{"compound": "step CH3OH* → CH3O* + H* on TMM-precovered Ru(10-15) (2.2 TMM/nm²)", "system": "1.35 nm² cell, tmm: trimethylenemethane", "method": "RPBE//rev-vdW-DF2", "remark": "the layer has a lower arrangement that the search missed; counts from the reactant's rearranged layer; the top may be too high, as its layer is in a higher form than the reactant's; the search may have missed a lower arrangement of the layer", "transition-state energy relative to that on the clean surface, both referenced to the gas phase [eV]": 0.06}
{"compound": "the reaction CH3CH2I* → CH3CHI* + H* on Mo(110) precovered with 2.3 acac per nm²", "system": "1.75 nm² cell, acac: acetylacetonate", "method": "rev-vdW-DF2", "remark": "this method missed its lab check on clean surfaces' barriers; the layer has a lower arrangement that the search missed; the clean surface's value is doubtful; the clean surface's cell may differ in width", "transition-state energy relative to that on the clean surface, both referenced to the gas phase [eV]": 1.08}